DFT results

According to r2SCAN+rVV10, a surface Cu atom (bonded to 9 Cu, and to N of the adsorbate; 0.2 Å above the adsorbate-free surface's top heavy atom; one of 3 alike) beside reacted Sn(NMe2)4 (split into C6H18N3Sn (on Cu) and C2H6N (on Cu)) on adsorbate-free Cu(111) (surface coverage 0.67 nm⁻²) (remark: other products may be lower) has a d_min(Cu–Cu) of 2.52 Å, a longest Cu–Cu bond of 2.62 Å and a bond length between surface Cu and adsorbate N of 2.02 Å.